Simulation summary

Formula & Space group & Method & Result \\
\hline
rutile molybdenum(IV) oxide & No. 136 & r2SCAN+U & maximum magnetic moment on an individual atom 1.24 Bohr magnetons; saturation magnetisation μ_0M_s 0.67 T; abs(P(E_F)) 100 % \\
MnBe & No. 186 & DFT-r2SCAN & maximum magnetic moment on an individual atom 3.30 Bohr magnetons; saturation magnetisation μ_0M_s 0.55 T; abs(P(E_F)) 81 %; energetic preference for ferromagnetism over the lowest-lying alternative ordering -68.5 meV per magnetic atom \\